{"formula": "bare Co(0001) slab", "case": "reacted B2H6 (split into B2H5 (on Co) and H (on Co)), coverage 1.19 per nm²", "xc": "r2SCAN on r2SCAN+rVV10 geometries", "remark": "other products may be lower", "adsorbate-modified work function [eV]": 4.73}
{"formula": "β-Si3N4", "sg": "P63/m", "case": "Ge on Si's site next to interstitial H, charge +1, C1 symmetry, local vibrational mode: the 2nd highest of 4, a bend or wag of H across its bond to N", "xc": "r2SCAN", "harmonic ¹⁴N → ¹⁵N isotope shift for an N atom 1.07 Å from the defect H atom [cm⁻¹]": -2.0}
{"formula": "reaction Cu(hfac)2* → Cu(CF3C(O)CC(CF3)O)(hfac)* + H* on Al-terminated θ-CuAl2(001) precovered with 3.8 C2H5 per nm²", "case": "1.83 nm² cell, hfac: hexafluoroacetylacetonate", "xc": "optB88-vdW//rev-vdW-DF2", "remark": "the same calculation in rev-vdW-DF2 missed its lab check on clean surfaces' barriers; the barrier may be too high, as the path starts above the reactants' lowest state; the layer rearranges into a higher form than its reference, and a lower one may exist", "apparent activation barrier, referenced to the gas-phase reactant [eV]": -2.43}
{"formula": "Pb substituting for B in free-standing single-layer h-BN", "xc": "HSE06", "remark": "depends on the cell's size; a lower bound, as the guest's own compounds aren't counted; not checked against measurements", "formation energy at q = 0 under boron-rich conditions with face-centered cubic lead as the Pb source [eV]": 7.22, "formation energy at q = 0 under nitrogen-rich conditions with face-centered cubic lead as the Pb source [eV]": 4.55}
{"formula": "Al", "sg": "Fm-3m", "case": "cleavage through a sheet of Mo on Al sites in the (111) plane, 3.63 Mo per nm² or 1 per 4 primitive cells of the plane, neutral cell, cut between atomic planes 2.30 Å apart", "xc": "r2SCAN+rVV10 on r2SCAN geometries", "remark": "not checked against measurements", "relaxed work of separation W_sep (both surfaces combined) [J/m²]": 2.49}
{"formula": "InAl7N8", "sg": "#8", "case": "Ag in an interstitial position, an ordered alloy", "xc": "DD-RSH-CAM", "remark": "a lower state may be missing; a further charge may be stable; this method missed its lab check", "maximum stable charge state, q_max [e]": 2, "minimum stable charge q_min [e]": -1}
{"formula": "diamond cubic Si", "case": "Si interstitial, charge -1, spin 1/2, about C2v symmetry, nucleus: Si with 4 Si at 2.36 Å, 5.37 Å from the atom with the most spin, mean of 4 alike", "xc": "r2SCAN on HSE06 geometries", "remark": "probably depends on the cell's size; sensitive to the k-mesh", "N↑ − N↓ in the atom's Voronoi cell [electrons]": 0.004}
{"formula": "TiSi2", "sg": "#70", "case": "Ta substituting for Ti, with a the shortest axis and c the longest", "xc": "LAK + defect scattering theory", "remark": "not checked against measurements", "Tr(Δρ0)/(3c) (c → 0) [μΩ cm per at.%]": 1.26}
{"formula": "MeNH2 adsorbed on hydroxylated monoclinic HfO2(-111), with 2.3 terminal OH and 2.3 bridging OH per nm²", "case": "coverage 0.76 per nm², intact", "xc": "r2SCAN+rVV10", "remark": "not checked against measurements", "E_slab+ads − E_slab − E_ads,free [eV]": -1.59}
{"formula": "half-Heusler MgNiBi", "case": "r2SCAN structure", "xc": "HSE06 + Boltzmann transport with a constant mean free path", "remark": "the same calculation in r2SCAN missed its lab check", "ordinary Hall coefficient R0 in the weak-field limit at 295 K (negative for electron-like carriers) [×10⁻¹⁰ m³/C]": 2.10}
{"formula": "periclase (MgO)", "case": "Ge substituting for Mg, with the pure elements as reservoirs", "xc": "HSE06", "remark": "not checked against measurements", "formation energy (EF = Eg/2) [eV]": 4.31, "most stable charge state with the Fermi level at midgap [e]": 2, "E_f(q = +2, EF = E_VBM) [eV]": -2.23, "E_f(q = 0, EF = E_VBM) [eV]": 5.88}
{"formula": "gaseous HfCl4(thf)", "case": "name: tetrachloro(tetrahydrofuran)hafnium", "xc": "binary-encounter-Bethe (BEB) theory on Hartree-Fock orbitals with an ωB97M-V threshold", "remark": "not checked against measurements; Hartree-Fock's electronic state may differ from DFT's", "σ_max (total electron-impact ionization) [Å²]": 26.2, "electron energy E_max at peak ionization cross section [eV]": 76}
{"formula": "an isolated pair of neutral K and Ba atoms", "case": "lowest electronic state found, relative to the separate atoms", "xc": "scalar-relativistic Hartree-Fock", "remark": "not checked against measurements", "potential energy of interaction with the atoms 0.25 Å apart [eV]": 10799.1, "potential energy of interaction with the atoms 0.3 Å apart [eV]": 6995.7, "potential energy of interaction with the atoms 0.35 Å apart [eV]": 4727.9, "potential energy of interaction with the atoms 0.4 Å apart [eV]": 3335.4, "potential energy of interaction with the atoms 0.45 Å apart [eV]": 2438.0, "potential energy of interaction with the atoms 0.5 Å apart [eV]": 1823.8}
{"formula": "amorphous 1:3:2 indium-gallium-zinc oxide", "case": "Zn atom (bonded to 4 O; 2.62 Å from the defect) at interstitial H (charge -1; as H on metal; nearest metals Ga at 1.5 Å, Zn at 2.6 Å, Ga at 3.0 Å, Ga at 3.0 Å and Ga at 3.1 Å)", "xc": "HSE06 on r2SCAN geometries", "remark": "such values missed their lab check; a learned potential made the glass; usually not the lowest form at this charge", "nuclear quadrupole coupling constant C_Q of ⁶⁷Zn [MHz]": 15.6}
{"formula": "GeTe", "sg": "#160", "case": "polar rhombohedral structure, in tension along [0001], other stresses relaxed", "xc": "r2SCAN", "minimum eigenvalue of the acoustic tensor at 10% tensile strain [GPa]": 2.2}
{"formula": "amorphous SiO2 with a surface OH density of 4.1 nm⁻²", "case": "N atom (bonded to 2 C and Hf, and to Si of the surface) of intact adsorbed Hf(NEtMe)4, coverage 0.69 per nm²", "xc": "r2SCAN ΔSCF on r2SCAN+rVV10 geometries", "remark": "not checked against measurements; one small patch, and a learned potential made the glass; the surface is metastable, as it has a lower form; at best metastable, as a reacted form is lower", "N 1s core-level shift relative to N bonded to 2 C and one Hf in gas-phase Hf(NEtMe)4 [eV]": 1.68, "N 1s BE shift due to initial-state effects, relative to N coordinated by 2 C and Hf in gas-phase TEMAH [eV]": 2.16, "N 1s BE shift due to core-hole screening, relative to N coordinated by 2 C and Hf in gas-phase TEMAH [eV]": -0.48}
{"formula": "hydroxylated α-Al2O3(0001) (15.3 bridging OH/nm²)", "case": "F atom (in F4P; bonded to P; F-P 1.55 Å; one of 2 alike) of reacted PF5 (split into F4HOP (with OH from the slab, with no bond to the surface) and F (on Al)), coverage 0.73 per nm²", "xc": "r2SCAN ΔSCF on r2SCAN+rVV10 geometries", "remark": "its lab check passed, but had no case like this; other products may be lower", "F 1s XPS peak position on a binding-energy scale zeroed at the adsorbate-free surface's vacuum level and calibrated with one measured line [eV]": 692.69}
{"formula": "bare monoclinic ZrO2(001) slab", "case": "etch step HF(g) → F (on 1 Zr) + H (on 1 O) (HF splitting its H-F bond, starting over Zr and O), 1.07 nm² cell", "xc": "HSE06-D3(BJ)//r2SCAN+rVV10", "remark": "the surface is metastable, as it has a lower form", "computed electronic gap of the starting thin slab model, counting surface states [eV]": 5.05, "vacuum-aligned HOMO level of the starting slab [eV]": -8.05, "pre-reaction lowest unoccupied energy level of the slab with respect to vacuum [eV]": -3.00, "computed HOMO–LUMO gap of the thin slab with the reaction products adsorbed, including surface states [eV]": 5.02}
{"formula": "clean TiN(100)", "case": "reaction [Cl]* + Ru(EtCp)2 → EtCp* + [Cl]Ru(EtCp) (Ru(EtCp)2 = bis(ethylcyclopentadienyl)ruthenium) at a full inhibitor layer of dichlorodimethylsilane (bound by SiMe2Cl2 → SiC2H6Cl* + Cl*; 1.7 per nm²), less one molecule per cell,, 1.78 nm² cell, gas at 10 Pa", "xc": "transition-state theory on r2SCAN+rVV10", "remark": "not checked against measurements; with estimated vibrations", "log10 of the net rate per site in s⁻¹ at 150 °C, for this reaction in the absence of competing ones": -30.6, "log10 of the net rate per site in s⁻¹ at 250 °C, for this reaction in the absence of competing ones": -23.2, "log10 of the net rate per site in s⁻¹ at 350 °C, for this reaction in the absence of competing ones": -19.1}
{"formula": "gaseous GeHPh", "case": "name: hydrido(phenyl)germanium", "xc": "ωB97M-V//ωB97X-D3(BJ)", "remark": "not checked against measurements", "adiabatic electron affinity [eV]": 1.06}
{"formula": "short-circuited ZrB2(0001)/AlN(0001)/ZrB2(0001) capacitor with a wurtzite film and B-terminated electrodes", "case": "8 cation planes thick, AlB2-type ZrB2 strained to fit the film, abrupt single-domain model", "xc": "r2SCAN+rVV10", "remark": "not checked against measurements", "polarisation perpendicular to the film for its central atomic structure at E = 0, relative to the h-BN-like layered phase [μC/cm²]": 138.4, "electric displacement field at the center of the film [μC/cm²]": 141.8, "out-of-plane lattice strain in the center of the film relative to bulk under the same in-plane strain [%]": 0.1, "mean bulk cation–anion polar displacement along the out-of-plane direction [Å]": 0.59}
{"formula": "gas-phase reaction NbF5(OH2) → NbF5 + H2O", "xc": "ωB97M-V//PBE0-D3(BJ)", "remark": "not checked against measurements", "BDE at 298 K [kJ/mol]": 79.6, "ΔG (298 K, 1 bar) [kJ/mol]": 41, "ΔG (500 K, 1 bar) [kJ/mol]": 16, "ΔG (700 K, 1 bar) [kJ/mol]": -8}
{"formula": "electron-impact fragmentation of BF(OH2) gas into the cation B(OH2)⁺ and the atomic anion F⁻", "xc": "PBE0-D3(BJ)//ωB97X-D3(BJ)", "remark": "not checked against measurements; the neutral has a lower form", "thermodynamic threshold energy at 0 K [eV]": 10.58}
{"formula": "2H-MoSe2", "sg": "#194", "case": "P in an interstitial position", "xc": "HSE06", "remark": "a lower state may be missing; a further charge may be stable; this method missed its lab check", "maximum stable charge state, q_max [e]": 0.00, "minimum stable charge q_min [e]": -1}